Crystal & Space group & Case & Theory & Remark & Result \\
\hline
brownmillerite Sr2In2O5 & Ima2 & +2% uniaxial strain along [001] & DFT-r2SCAN & without LO-TO splitting & highest-frequency Γ mode without LO–TO splitting 670 cm⁻¹ \\
CrGeSTe & No. 166 & - & DFT-HSE06 & doubtful: it relaxed to a cell whose proportions differ from the given one's by over 8% & ΔH$_f$ -0.4 eV per atom \\
Gd$_6$TeO$_{12}$ & No. 148 & - & DFT-PBEsol & - & highest spin magnetic moment among all atomic sites 6.835 Bohr magnetons \\
In$_6$N$_2$P$_2$SbAs & No. 1 & - & MACE-MPA-0 (machine-learned potential) & - & ΔH$_f$ 0.0 eV per atom \\